First-principles data

[PET-OMat-S (machine-learned potential)] hexagonal HfVN2 [P-6m2, No. 187]: isotropic shear modulus μ (Hill approximation) = 198.5 GPa, Young's modulus (Voigt–Reuss–Hill average) = 483.9 GPa, elastic tensor component C11 = 551.5 GPa, elastic tensor component C12 = 122.4 GPa, elastic tensor component C13 = 136.2 GPa, elastic tensor component C33 = 705.4 GPa
[Stillinger-Weber (force field)] rhombohedral Hg5STe4 [R3m, No. 160]: isotropic shear modulus μ (Hill approximation) = 15.63 GPa, Young's modulus (Voigt–Reuss–Hill average) = 42.17 GPa, elastic tensor component C11 = 69.89 GPa, elastic tensor component C12 = 36.76 GPa, elastic tensor component C13 = 33.34 GPa, elastic tensor component C33 = 71.70 GPa
[DFT (LDA)] HfNF [F-43m]: isotropic shear modulus μ (Hill approximation) = 98.08 GPa, Young's modulus (Voigt–Reuss–Hill average) = 259.9 GPa, elastic tensor component C11 = 505.5 GPa, elastic tensor component C12 = 118.1 GPa, elastic tensor component C44 = 59.89 GPa
[DFT-PBE] GaIn2N3 [P3m1] (remark: doubtful): isotropic shear modulus μ (Hill approximation) = 60.23 GPa, Young's modulus (Voigt–Reuss–Hill average) = 156.9 GPa, elastic tensor component C11 = 212.2 GPa, elastic tensor component C12 = 95.86 GPa, elastic tensor component C13 = 79.74 GPa, elastic tensor component C33 = 256.4 GPa
[MACE-MPA-0 (machine-learned potential)] TaNbMo3Mn [R3m]: isotropic shear modulus μ (Hill approximation) = 66.77 GPa, Young's modulus (Voigt–Reuss–Hill average) = 179.4 GPa, elastic tensor component C11 = 316.3 GPa, elastic tensor component C12 = 165.0 GPa, elastic tensor component C13 = 125.2 GPa, elastic tensor component C33 = 270.3 GPa
[vdW-DF-C09] trigonal CdSiMoO6 [P312, No. 149]: isotropic shear modulus μ (Hill approximation) = 56.43 GPa, Young's modulus (Voigt–Reuss–Hill average) = 150.3 GPa, elastic tensor component C11 = 303.9 GPa, elastic tensor component C12 = 167.2 GPa, elastic tensor component C13 = 89.37 GPa
[EAM (force field)] orthorhombic Ti2PdAg [Pmm2, No. 25]: isotropic shear modulus μ (Hill approximation) = 34.68 GPa, Young's modulus (Voigt–Reuss–Hill average) = 95.23 GPa, ν_VRH = 0.373, polycrystalline longitudinal sound velocity = 4.785 km s⁻¹, polycrystalline shear wave velocity = 2.152 km s⁻¹, Θ_D (elastic) = 280.0 K
[MACE-MPA-0 (machine-learned potential)] AlW7 [Cmmm]: isotropic shear modulus μ (Hill approximation) = 117.1 GPa, Young's modulus (Voigt–Reuss–Hill average) = 312.6 GPa, ν_VRH = 0.335, polycrystalline longitudinal sound velocity = 5.232 km s⁻¹, polycrystalline shear wave velocity = 2.606 km s⁻¹, Θ_D (elastic) = 346.8 K
[MACE-MPA-0 (machine-learned potential)] wurtzite AlAs, on the lattice of GaAs: isotropic shear modulus μ (Hill approximation) = 34.55 GPa, Young's modulus (Voigt–Reuss–Hill average) = 90.93 GPa, elastic tensor component C11 = 129.7 GPa, elastic tensor component C12 = 62.71 GPa, elastic tensor component C13 = 50.01 GPa, elastic tensor component C33 = 156.2 GPa; vs experiment: unstrained AlAs (F-43m): shear modulus 44 GPa, Young's modulus 116 GPa
[WC] NaCl-type SnSe: isotropic shear modulus μ (Hill approximation) = 31.50 GPa, Young's modulus (Voigt–Reuss–Hill average) = 79.42 GPa, elastic tensor component C11 = 145.2 GPa, elastic tensor component C12 = 10.38 GPa, elastic tensor component C44 = 17.87 GPa, ν_VRH = 0.261; vs experiment: SnSe (Pnma): Poisson's ratio 0.37 (ultrasonic pulse echo); SnSe (α, Pnma): shear modulus 16 GPa, Young's modulus 39 GPa
[PET-MAD-S 1.6 (machine-learned potential)] hexagonal ZrSiC2 [P63mc, No. 186]: isotropic shear modulus μ (Hill approximation) = 68.77 GPa, Young's modulus (Voigt–Reuss–Hill average) = 180.0 GPa, elastic tensor component C11 = 271.0 GPa, elastic tensor component C12 = 81.32 GPa, elastic tensor component C13 = 92.94 GPa, elastic tensor component C33 = 347.8 GPa
[SevenNet-l3i5 (machine-learned potential)] Fe [Fm-3m]: isotropic shear modulus μ (Hill approximation) = 68.82 GPa, Young's modulus (Voigt–Reuss–Hill average) = 174.0 GPa, energy relative to the body-centred cubic (bcc) structure = 26.05 meV/atom; vs experiment: Fe (Im-3m): shear modulus 81.6 GPa (293 K, soft); Fe (bcc, Im-3m): Young's modulus 200 GPa (average)